transition-state theory on rev-vdW-DF2//r²SCAN+rVV10 predicts that the reaction Ta-O-H* + GaMe3 → Ta-O-GaMe2* + CH4 (next cycle's ligand exchange; following O-H* + TaCl5 → O-TaCl4* + HCl and then O-TaCl4* + H2O → O-TaCl3(OH)* + HCl and then O-TaCl3(OH)* + H2O → O-TaCl2(OH)2* + HCl and then O-TaCl2(OH)2* + H2O → O-TaCl(OH)3* + HCl and then O-TaCl(OH)3* + H2O → O-Ta(OH)4* + HCl; the grafted Ta is bonded to one O and one OH of the surface) on α-cristobalite SiO2(101) with 4.9 single silanols per nm² (1.63 nm² cell) (remark: r2SCAN+rVV10 missed its lab check on barriers; other bonds change too) has a log10(r/s⁻¹) per free site from the gas at 1 Torr and 100 °C of 2.1, a log10(r/s⁻¹) per free site from the gas at 1 Torr and 200 °C of 1.5, a log10(r/s⁻¹) per free site from the gas at 1 Torr and 300 °C of 1.2, a log10(r/s⁻¹) per free site from the gas at 1 Torr and 400 °C of 0.9, a log10 of the rate constant (s⁻¹) for reaction from the adsorbed state at 100 °C of 4.2 and a log10 of the rate constant (s⁻¹) for reaction from the adsorbed state at 200 °C of 5.9. transition-state theory on rev-vdW-DF2//r²SCAN+rVV10 predicts that the reaction Si-H* + SiH2Me2 → Si-SiHMe2* + H2 (ligand exchange on a hydrogen-ended surface) on Si(100)-(2×1) with a monolayer of hydrogen (one H on every dimerized Si) (A_cell = 1.18 nm²) (remark: not checked against measurements) has a log10(r/s⁻¹) per free site from the gas at 1 Torr and 100 °C of -22.2, a log10(r/s⁻¹) per free site from the gas at 1 Torr and 200 °C of -17.0, a log10(r/s⁻¹) per free site from the gas at 1 Torr and 300 °C of -13.6, a log10(r/s⁻¹) per free site from the gas at 1 Torr and 400 °C of -11.1, a log10 of the rate constant (s⁻¹) for reaction from the adsorbed state at 100 °C of -14.9 and a log10 of the rate constant (s⁻¹) for reaction from the adsorbed state at 200 °C of -9.0. transition-state theory on r²SCAN+rVV10 predicts that the reaction B-N-H* + AlMe3 → B-N-AlMe2* + CH4 (next cycle's ligand exchange; following N-H* + BCl3 → N-BCl2* + HCl and then N-BCl2* + NH3 → N-BCl(NH2)* + HCl and then N-BCl(NH2)* + NH3 → N-B(NH2)2* + HCl; the grafted B is bonded to one NH of the surface) on β-Si3N4(0001) with NH2 at 6.0 × 10¹⁴ cm⁻² and NH at 6.0 × 10¹⁴ cm⁻² (A_cell = 1.50 nm²) (remark: this method missed its lab check on barriers) has a log10(r/s⁻¹) per free site from the gas at 1 Torr and 300 °C of 1.8, a log10(r/s⁻¹) per free site from the gas at 1 Torr and 400 °C of 1.4, a log10 of the rate constant (s⁻¹) for reaction from the adsorbed state at 100 °C of -1.5, a log10 of the rate constant (s⁻¹) for reaction from the adsorbed state at 200 °C of 1.6, a log10 of the rate constant (s⁻¹) for reaction from the adsorbed state at 300 °C of 3.6 and a log10 of the rate constant (s⁻¹) for reaction from the adsorbed state at 400 °C of 5.0. transition-state theory on r²SCAN+rVV10 gives the etch step H2O2(g) → H2O (near the surface, with no covalent bond to it) + O (on the site's neighbour Si and a further Ge), with the surface's Si-Ge parted (the first reaction of H2O2 near the Si-Si back bond of (*Ge)(*GeH)(*Si)SiH) on Si0.5Ge0.5(100)-(2×1), with one H on each dimer atom (near the site: one Si that starts bonded to Si at 2.36, Si at 2.36, Si at 2.39 and Ge at 2.41 Å, 1.22 nm² cell) (remark: this method missed its lab check on barriers; another bond may react more easily; one random arrangement of the alloy) a log10(r/s⁻¹) for barrier crossing per vacant site from the gas at 1 Torr and 25 °C of -3.8, a log10(r/s⁻¹) for barrier crossing per vacant site from the gas at 1 Torr and 250 °C of -0.9, a log10(r/s⁻¹) for barrier crossing per vacant site from the gas at 1 Torr and 600 °C of 0.8, a log10 of the rate constant in s⁻¹ for reaction from the adsorbed state at 25 °C of 1.5, a log10 of the rate constant in s⁻¹ for reaction from the adsorbed state at 250 °C of 6.3 and a log10 of the rate constant in s⁻¹ for reaction from the adsorbed state at 600 °C of 8.8. transition-state theory on r²SCAN+rVV10 gives the reaction CBr4(g) → CBr3* + Br* (dissociative adsorption) at two atoms of one trimer (bare As and bare As) on clean (2×2)-reconstructed GaAs(111)B surface (in-plane supercell area 1.66 nm²) (remark: this method missed its lab check on barriers; a structure isn't fully relaxed; the path was followed in a higher electronic state) a log10(rate/s⁻¹) per free site from the gas at 1 Torr, 400 °C of -4.5, a log10(rate/s⁻¹) per free site from the gas at 1 Torr, 550 °C of -3.2, a log10(rate/s⁻¹) per free site from the gas at 1 Torr, 700 °C of -2.3, a log10 of the rate constant in s⁻¹ from the adsorbed state at 400 °C of 3.3, a log10 of the rate constant in s⁻¹ from the adsorbed state at 550 °C of 5.1 and a log10 of the rate constant in s⁻¹ from the adsorbed state at 700 °C of 6.4. transition-state theory on rev-vdW-DF2//r²SCAN+rVV10 gives the etch step (*Ge)2(*GeH)GeBr + HBr(g) → (*Ge)2GeBr2 + *GeH2 (HBr breaking the Ge-Ge dimer bond) on Ge(100)-(2×1), with one H on each dimer atom (1.28 nm² cell) (remark: r2SCAN+rVV10 missed its lab check on barriers) a log10(r/s⁻¹) for barrier crossing per vacant site from the gas at 1 Torr and 25 °C of -11.6, a log10(r/s⁻¹) for barrier crossing per vacant site from the gas at 1 Torr and 250 °C of -5.3, a log10(r/s⁻¹) for barrier crossing per vacant site from the gas at 1 Torr and 600 °C of -1.8, a log10 of the rate constant in s⁻¹ for reaction from the adsorbed state at 25 °C of -6.0, a log10 of the rate constant in s⁻¹ for reaction from the adsorbed state at 250 °C of 2.0 and a log10 of the rate constant in s⁻¹ for reaction from the adsorbed state at 600 °C of 6.3.